Compound; Symmetry; System; Functional; Remark; Result
Cd3O2S; Cc; gold at the cadmium position (next to 3 O), site fraction 1/18; r2SCAN+D3(BJ); -; "total spin moment per cell 1 Bohr magnetons; highest spin moment of any atom 0.292 Bohr magnetons"
δ′-O3SiSr; -; hydrogen at the oxygen position (site 3 of 6), site fraction 1/24; MS1; -; "total spin moment per cell 1.003 Bohr magnetons; highest spin moment of any atom 0.197 Bohr magnetons"
CsH2N; P1; carbon at the nitrogen position, site fraction 1/8; r2SCAN meta-GGA; -; "total spin moment per cell 1 Bohr magnetons; highest spin moment of any atom 0.267 Bohr magnetons"
Ag4Ge2HgS7; Cc; manganese at the silver position (site 2 of 4), site fraction 1/8; r2SCAN meta-GGA; doubtful: the moment doesn't fit the electron count, so bands are partly filled on this k-mesh; "total spin moment per cell 4.111 Bohr magnetons; highest spin moment of any atom 4.222 Bohr magnetons"
Co8NbTa3; P3m1; iridium at the cobalt position (site 3 of 4), site fraction 1/24; GGA-PBEsol; doubtful; total spin moment per cell 2.57 Bohr magnetons
BrCl3Rb4; I4/mmm; barium at the rubidium position (next to 2 Br and 4 Cl), site fraction 1/16; r2SCAN meta-GGA; doubtful; "total spin moment per cell 0.250 Bohr magnetons; highest spin moment of any atom 0.054 Bohr magnetons"
baddeleyite O2Ti; -; manganese at the titanium position, site fraction 1/8; GGA-PBEsol; -; "total spin moment per cell 3 Bohr magnetons; highest spin moment of any atom 2.448 Bohr magnetons"
InSiTe3; P-31m; Er substituting for In, 1 in 6; HISS; -; "total spin moment per cell 3 Bohr magnetons; highest spin moment of any atom 2.998 Bohr magnetons"
Na2HOBr; P21/m; neutral Br vacancy, 30-atom cell; GAM; -; "total spin moment per cell 0.983 Bohr magnetons; highest spin moment of any atom 0.012 Bohr magnetons"
AuF5Mg; P-1; indium at the magnesium position, site fraction 1/4; GGA-PBEsol; -; "total spin moment per cell 1 Bohr magnetons; highest spin moment of any atom 0.512 Bohr magnetons"
Al2O4Zn spinel; -; iridium at the zinc position, site fraction 1/8; r2SCAN+D3(BJ)-ATM; -; "total spin moment per cell 3 Bohr magnetons; highest spin moment of any atom 1.756 Bohr magnetons"
tellurantimony (Sb2Te3); -; rhenium at the antimony position, site fraction 1/14; GGA-PBEsol; doubtful; "total spin moment per cell 0.364 Bohr magnetons; highest spin moment of any atom 0.228 Bohr magnetons"
Cs2IrKO6; Fm-3m; fluorine at the oxygen position, site fraction 1/24; r2SCAN meta-GGA; -; "total spin moment per cell 0.945 Bohr magnetons; highest spin moment of any atom 0.357 Bohr magnetons"
Ba2CaSe4Sn; P2/m; indium at the tin position, site fraction 1/4; r2SCAN meta-GGA; -; "total spin moment per cell 1 Bohr magnetons; highest spin moment of any atom 0.337 Bohr magnetons"
As2BaO6; C2/c; tin at the arsenic position (6-fold site), site fraction 1/8; vdW-DF-C09; doubtful; "total spin moment per cell 0.325 Bohr magnetons; highest spin moment of any atom 0.038 Bohr magnetons"
Se4TeZr; P2/m; vanadium at the zirconium position, site fraction 1/4; r2SCAN+D3(BJ); -; "total spin moment per cell 1 Bohr magnetons; highest spin moment of any atom 1.542 Bohr magnetons"